{"compound": "HfMoSe4", "space_group": "C2/m, No. 12", "method": "r2SCAN", "mean density of states in a window of roughly ±0.2 eV centred on E_F [states/eV per atom]": 0.296, "degree of spin polarisation around E_F [%]": 91.51, "largest on-site spin moment [Bohr magnetons]": 1.767}